RP-structured Sr₄Zr₃O₁₀, (001) film at -2% biaxial strain, space group P21/c; r2SCAN+rVV10 (remark: not checked against measurements; the Ruddlesden-Popper cell can't hold tilts that may lower it); share of O in the valence band edge: 0.95; share of Zr in the conduction band edge: 0.77; share of Sr in the conduction band edge: 0.15; share of O in the conduction band edge: 0.09
4H-SiC, (V_Si + N_C) complex, on the hexagonal site of C and the quasi-cubic site of Si, net spin 1 μB at charge 0 and 2 μB at charge -1; r²SCAN (remark: may be a broken-symmetry spin state; such values missed their lab check); emission width at 0 K (electron capture at charge 0): 0.33 eV; emission width at 0 K (hole capture at charge -1): 0.33 eV
Al–Si co-doped polar o-phase ZrO₂ (Pca2_1) with Al on 6.25% and Si on 3.12% of cation sites, compensated by vacancies on 1.56% of O sites, stress-free, one quasi-random Zr29Al2SiO63 cell, uniform polarization reversal with oxygen crossing the cation planes, through Pbcm; r2SCAN+rVV10 (remark: the polar phase is strongly distorted); volume per cation site (at the transition state): 32.90 Å³; theoretical band gap (at the transition state): 3.98 eV
Ba,Mo-codoped polar orthorhombic HfO₂ (Pca2₁) with 3.12% Ba and 3.12% Mo on the cation sites, stress-free, one quasi-random Hf30BaMoO64 cell, single domain, axis 1 the long one and 3 along the polarization as counted from fluorite; LDA (remark: not checked against measurements; uncertain, as one strain is very soft); piezoelectric constant d31: -3.5 pm/V; piezoelectric constant d32: -1.2 pm/V; piezoelectric constant d15: -1.9 pm/V; piezoelectric constant d24: 9.2 pm/V
wurtzite GaN [P63mc], Be on Ga's site next to Zn on Ga's site, net spin 1 μB at charge -1 and 0 μB at charge -2; r2SCAN + one-dimensional multiphonon theory with HSE06 coupling (remark: the pair isn't bound at some charges; such values missed their lab check badly, and real capture can be far faster); direct multiphonon capture cross-section at 300 K (electron capture at charge -1): 1.6e-24 cm²
reaction Cu(CF2C(O)CHC(CF3)O)(cod)* → Cu(CF2C(O)CHC(CF3)O)* + cod* on Al/Cu-terminated η2-CuAl(001) (axes b < c < a), cod: 1,5-cyclooctadiene; rev-vdW-DF2 (remark: this method missed its lab check; only an estimate, as no saddle converged); activation barrier from the adsorbed reactant: 0.91 eV
a Si vacancy with added 3 H near the interface of SiO2 on the polar faces of 4H-SiC, 0.7 Å into the 4H-SiC from interface 1, the Si face, (0001), of 4H-SiC against SiO2; HSE06 (remark: one site in one model; the passivant doesn't stay bonded at the defect; the defect moves or rebonds away from this site; its rebonding leaves an atom further out short of a bond; its depth differs with its charge); net spin moment (charge state +5): 0.00 μB
monoclinic ZrO₂, point defect Ru_Zr, charge +2, spin 1, about C1 symmetry, nucleus: O with 1 Ru at 2.01 Å and 3 Zr at 2.21 to 2.34 Å, 2.01 Å from the atom with the most spin; r2SCAN on HSE06 geometries (remark: the ground state is unsure); quadrupole coupling eQVzz/h of ¹⁷O: -6.42 MHz; net spin on the atom (in its Voronoi cell): 0.058 electrons
a Ge dangling bond (backed by three Ge) with N in place of the Ge near the interface of GeO2 on Ge(001), 1.4 Å into the Ge from interface 2; HISS (remark: one site in one model; not checked against measurements); passivation reaction energy (negative if exothermic) exchanging atoms with N2 molecules and Ge (Fermi level at mid-gap of Ge): 2.00 eV
AlCo [Pm3̄m], point defect Pᵢ, under 1 bar of P2, if no compound forms; RPBE on rescaled r2SCAN geometries (remark: not checked against measurements; run without spin, though r2SCAN would give the crystal moments; the small cell strains the interstitial, raising its energy); log10 of the solubility in P atoms per host atom (100 °C): -66.3; log10 of the solubility in P atoms per host atom (400 °C): -38.6; log10 of the solubility in P atoms per host atom (800 °C): -25.7
amorphous In-Ga-Zn-O (In:Ga:Zn = 1:3:6), Zn atom (bonded to 4 O at 1.96 to 2.07 Å), defect-free, quenched sample 6; r2SCAN with semicore states (remark: such values missed their lab check; a learned potential made the glass; the sign means little, as η is near 1); quadrupole coupling C_Q of ⁶⁷Zn: 18.2 MHz
(2×2) phase of fcc-site O on Ir(111) at 1/4 ML coverage, C atom (bonded to 2 H and 2 C; one of 2 alike) of intact adsorbed (1,3-cyclohexadiene)(methylcyclopentadienyl)iridium, coverage 0.98 per nm²; r2SCAN+rVV10 (remark: partly dissociated, with a bond stretched by over 18%; a bond of the surface opens); shortest bond length C-H: 1.09 Å; longest bond length C-H: 1.10 Å; height above the adsorbate-free surface's top heavy atom: 3.7 Å
β-Si3N4(0001) with 6.0 OH and 6.0 NH per nm², reaction O-H* + InMe3 → O-InMe2* + CH4 (first ligand exchange), 1.50 nm² cell; transition-state theory on HSE06-D3(BJ)//r2SCAN+rVV10 with a ωB97M-V cluster correction (remark: r2SCAN+rVV10 missed its lab check on barriers); log10 of the rate constant of crossing the barrier in s⁻¹ (from the adsorbed state, 300 °C): 7.5; log10 of the rate constant of crossing the barrier in s⁻¹ (from the adsorbed state, 400 °C): 8.4
Ru(0001)-(2×2) with 0.25 ML of O in hcp sites, surface Ru atom (bonded to 9 Ru, and to O of the adsorbate; 1.2 Å below the adsorbate-free surface's top heavy atom) beside intact adsorbed SOCl2, coverage 0.99 per nm²; r2SCAN on r2SCAN+rVV10 geometries (remark: at best metastable, as a reacted form is lower); Bader charge of Ru (ground state): 0.14 e; Bader charge of Ru (with the core hole, counting its charge): -0.15 e
beta-Ga₂O₃ [C2/m], point defect Mo_Ga, charge +1, spin 1, on the Ga site with 6 O at a mean 2.00 Å, about C1 symmetry, nucleus: Ga with 6 O at 1.92 to 2.12 Å, 3.12 Å from the atom with the most spin; HSE06; quadrupole coupling eQVzz/h of ⁶⁹Ga: 10.1 MHz; field-gradient asymmetry η: 0.16; net spin on the atom (in its Voronoi cell): 0.009 electrons; net s spin on the atom (in its PAW sphere): 0.007 electrons; net p spin on the atom (in its PAW sphere): 0.003 electrons; net d spin on the atom (in its PAW sphere): 0.001 electrons
cubic Sc2O3 [Ia-3], interstitial Ag; DD-RSH-CAM (remark: a lower state may be missing; the guest may have taken a host atom's site; less sure for a partly filled d or f shell; the host's gap may be too wide; this method missed its lab check); transition level above valence band (+1/-1): 5.61 eV; transition level below conduction band (+1/-1): 1.66 eV
H-terminated Ge(110), reaction Si2Cl6(g) + H* → SiCl3* + SiHCl3(g) (exchange with a surface group; the two bonds swap partners) at a surface Ge atom, 1.36 nm² cell; rev-vdW-DF2//r2SCAN+rVV10 (remark: not checked against measurements); adsorption energy before reaction (negative if bound): -0.35 eV; reaction energy (from the separated reactants to the separated products): -0.36 eV; reaction energy (from the separated reactants to the adsorbed products, before desorption): -0.68 eV; desorption energy of the gaseous product: 0.32 eV
amorphous In-Ga oxide (In:Ga = 1:5), Ga atom (bonded to 4 O; 2.33 Å from the defect) at an O vacancy with two H 4.0 and 5.8 Å away (charge +2; as one H on metal and a hydroxyl; the missing O was bonded to 3 Ga; the metals nearest to the vacant site are Ga at 2.1 Å, Ga at 2.2 Å, Ga at 2.6 Å, Ga at 2.8 Å and Ga at 3.0 Å); r²SCAN (remark: such values missed their lab check; a learned potential made the glass; includes a lasting rearrangement of the glass); quadrupole coupling C_Q of ⁷¹Ga: 27.0 MHz; field-gradient asymmetry η: 0.87
CuAu-ordered GaAlAs2 [P-4m2], Fe on Al's site, an ordered alloy; HSE06 (remark: this method missed its lab check); highest stable charge: 0.00 e; lowest stable charge: -1 e
InSb (F-43m) with Te on 3.12% of the Sb sites (4.5×10²⁰ cm⁻³), periodic array of neutral dopants, at the undoped r2SCAN+rVV10 lattice, no spin-orbit coupling; r²SCAN (remark: not checked against measurements); Fermi level above the conduction band edge (undoped host with as many electrons in rigid bands): 0.942 eV; density of states at the Fermi level (undoped host with as many electrons in rigid bands): 2.6e+21 per eV per cm³
reaction AlH3(N(CH3)3)* → AlH3* + N(CH3)3* on Al-terminated θ-CuAl2(001) precovered with 21.9 Cu per nm², 1.46 nm² cell; harmonic transition-state theory on rev-vdW-DF2 (remark: this method missed its lab check on clean surfaces' barriers; the surface itself rearranges; the layer rearranges into a lower form than its reference; an adsorbed state may be short-lived; it may split as it lands; the layer has a lower arrangement that the search missed; counts from the reactant's rearranged layer; the layer is metastable; may be too fast, as any rise to the separated fragments isn't counted); log10 of the forward rate constant in s⁻¹ (200 °C): 5.7; log10 of the forward rate constant in s⁻¹ (300 °C): 7.0; log10 of the forward rate constant in s⁻¹ (400 °C): 8.0
a-HfO₂ surface at a coverage of 6.7 OH/nm², band of the antisymmetric Hf-O stretch of OH bonded to two Hf (mixed with the Hf-O stretch of O bonded to two Hf; the lower in wavenumber of 2 such; 2 modes per cell) at the reacting site after the step O-HfCl3* + H2O → O-HfCl2(OH)* + HCl (earlier: HfCl4 binds at O-H and loses Cl as HCl), 1.2 nm² cell; PBEsol (remark: such values missed their lab check in r2SCAN+rVV10; one small patch, and a learned potential made the glass; the product may have lower forms; less sure, as it couples to atoms that were held); harmonic wavenumber (intensity-weighted mean): 424 cm-1
α-quartz GeO2 [P3121], interstitial In, in the lowest form on its migration path; HSE06 (remark: a rival form or path lies close; not checked against measurements); relaxation volume (charge +3, Fermi level at the valence band top): 0.2 Å³; relaxation volume (charge +3, Fermi level at the conduction band bottom): 27.2 Å³
Ru interstitial in a-ZrSiO₄, charge +1, mean over cells; HSE06 on r2SCAN geometries (remark: not checked against measurements; a learned potential made the glass; an electronic state is unsure); barrier to migrate 10 Å from its lowest site: 1.71 eV